DFT results

B2 RhZn was studied in GGA-PBE, where its calculated density equals 10.15 g/cc, its energy above the convex hull of competing phases equals -111 meV atom⁻¹, its cohesive energy Ec equals 3.79 eV/atom and its N(EF) equals 0.59 per eV per atom.

Within r²SCAN, As2EuZn2 in P-3m1 is found to have a calculated density of 6.64 g/cc, an energy above the convex hull of competing phases of -81 meV atom⁻¹, a cohesive energy Ec of 3.00 eV/atom and a N(EF) of 0.09 per eV per atom.

Cl4Fe2MgTe in C2 was studied in r2SCAN+U+rVV10, where its calculated density equals 3.75 g/cc.

Measurements on Li2B4O7 (diomignite, I41cd) find a density of 2.44 g/cm³ (natural mineral, directly measured). Within r²SCAN, LTB in C2 is found to have a calculated density of 2.24 g/cc, an energy above the convex hull of competing phases of 68 meV atom⁻¹ and a cohesive energy Ec of 6.20 eV/atom.

P2S6Sr2 in P21/c was studied in r²SCAN, where its calculated density equals 2.94 g/cc and its cohesive energy Ec equals 4.13 eV/atom.

Au4MgPt in Cmmm was studied in r²SCAN, where its calculated density equals 16.54 g/cc, its cohesive energy Ec equals 3.85 eV/atom and its N(EF) equals 0.25 per eV per atom.

As measured, Na3AlAs2 (Ibam) has a density of 2.8 g/cm³ (orthorhombic, calculated from lattice parameters, X-ray). Within r2SCAN+rVV10, Na3AlAs2 in Ibam is found to have a calculated density of 2.88 g/cc, an energy above the convex hull of competing phases of -40 meV atom⁻¹ and a cohesive energy Ec of 2.86 eV/atom.

Within r2SCAN+rVV10, BeKP in C2/m is found to have a calculated density of 1.97 g/cc, an energy above the convex hull of competing phases of -96 meV atom⁻¹ and a cohesive energy Ec of 3.37 eV/atom.